Computed values

Crystal  Case  Theory  Remark  Quadrupole coupling C_Q of ⁷¹Ga [MHz]
InGaZnO₄ in the amorphous phase  Ga atom (bonded to 4 O; 2.98 Å from the defect) at an O vacancy (charge +2; the missing O was bonded to 1 In, 1 Ga and 1 Zn; nearest metals Ga at 2.1 Å, Zn at 2.1 Å, In at 2.5 Å, Ga at 3.0 Å and Zn at 3.4 Å)  HSE06 on r2SCAN geometries  such values missed their lab check; a learned potential made the glass  -18.0
amorphous Ga2O3  Ga atom (bonded to 5 O; 2.55 Å from the defect) at interstitial H (charge -1; as a hydroxyl; nearest metals Ga at 2.4 Å, Ga at 2.6 Å, Ga at 2.7 Å, Ga at 2.8 Å and Ga at 2.9 Å)  HSE06 on r2SCAN geometries  such values missed their lab check; a learned potential made the glass; metals trap two of the electrons, and in HSE06 such forms are almost never as stable as charge +1; includes a lasting rearrangement of the glass  6.1